Simulation summary

According to HSE06 ΔSCF on r²SCAN+rVV10 geometries, a C atom (in C5HF6O2; bonded to 3 F and C; one of 2 alike) of reacted hexafluoroacetylacetone (enol) (split into C5HF6O2 (on Y) and H (on O)) on pristine bixbyite-type Y2O3(111) (adsorbate coverage of 0.52 per nm²) (remark: its lab check passed, but had no case like this; other products may be lower; less sure, as electrons probably drifted into a level that the hole pulls down) has a binding energy Eb of the carbon 1s level with respect to the vacuum level of the surface without adsorbates (calibrated to one measured line) of 298.33 eV.
At the LAK on r²SCAN geometries level, the Fd-3m silicon host with cadmium impurities at 3.12% occupancy of the Si site (1.5×10²¹ cm⁻³) (without spin-orbit coupling, periodic arrangement of neutral dopant atoms, undoped bulk r2SCAN cell dimensions) (remark: not checked against measurements; its carriers are neither clearly free nor bound; the valence band edge is ill-defined) shows a dopant-induced energy shift of the lowest-lying state split from the valence-band edge of -0.619 eV, a spectral weight in the lowest-energy level arising from valence band edge splitting of 35 %, a change in energy with doping of the next-to-lowest level arising from valence band edge splitting of 0.644 eV and a second-lowest-sublevel spectral weight of the split valence band edge Ev of 60 %.
At the PBEsol on r²SCAN geometries level, vacancy-assisted Ca migration in trigonal tungsten semicarbide (W2C) [P-31m, trigonal] (W-site substitutional–vacancy pair, vacancy also on the W site) (remark: not checked against measurements; activation energies built on it missed their lab check) shows an activation energy for migration in the [001] direction of 3.67 eV, an upper-bound activation energy for migration in three dimensions of 3.74 eV and an energy of the highest solute–vacancy exchange transition state above the lowest-energy solute–vacancy pair of 1.79 eV.
At the r²SCAN+rVV10 level, CoCp2 adsorbed on bare β-Ga2O3(010) (molecularly adsorbed at 0.73 per nm²) (remark: the surface is metastable, as it has a lower form; at best metastable, as a reacted form is lower in r2SCAN+rVV10) shows a net Bader charge of the adsorbate of 0.27 e, a vacuum level shift ΔE_vac due to adsorption of -1.51 eV and an absolute value of the Hirshfeld magnetic moment on the adsorbate of 0.86 Bohr magnetons.
At the r²SCAN-D4//ωB97X-D3(BJ) level, the gas-phase ion-pair formation e⁻ + Co(CO)2(NO)(thf) → Co(CO)2(NO)⁻ + THF⁺ + e⁻ (thf: tetrahydrofuran) (remark: not checked against measurements) shows a thermochemical onset at 0 K of 7.73 eV.
According to r²SCAN+rVV10 on rev-vdW-DF2 geometries, an ordered monolayer of the amine C12H27N (R-NH2 → RNH2*, R = dodecyl) on bare tetragonal SrTiO3(001), TiO2-ended (remark: this kind of calculation missed its lab check) has a preferred areal density based on per-molecule energy (3.3 versus 4.95) of 3.30 molecules/nm².
At the rev-vdW-DF2 level, the band of the symmetric C-H stretch of CH3 bonded to N (2 modes per cell) at the reacting site after the step SiMe3(NMe2) → SiMe3* + NMe2* on bare (110) facet of GaAs (simulation cell of 1.4 nm²) (remark: not checked against measurements; the product may have lower forms) shows an infrared intensity per cell for polarization perpendicular to the surface of 21 km/mol.
At the PBEsol on HSE06 geometries level, a Sc dopant on a Si site adjacent to O in an interstitial position in 4H-silicon carbide (4H polytype, charge 0, spin 1/2, on the quasi-cubic site of Si, about Cs symmetry, nucleus: O with 1 C at 1.36 Å, 1 Si at 1.66 Å and 1 Sc at 2.03 Å, part of the defect, 1.36 Å from the atom with the most spin) shows an a_iso(¹⁷O) of -5.05 MHz, an electron–nuclear dipolar coupling constant T for ¹⁷O (A∥ = A_iso + 2T) of -11.9 MHz, a ¹⁷O quadrupole coupling constant of 8.29 MHz and a Voronoi spin population of the atom of 0.075 electrons.